[r2SCAN] Cu [Fm-3m], under a constant hydrostatic tension of 2 GPa, in tension along [111], other stresses relaxed, stress and strain counted from the hydrostatic state (remark: past the first instability in r2SCAN): minimum Cu–Cu distance at maximum stress among atoms that are neighbors in the unstrained crystal = 2.46 angstrom, d_max(Cu–Cu) at peak stress over the neighbour pairs of the undeformed lattice = 2.91 angstrom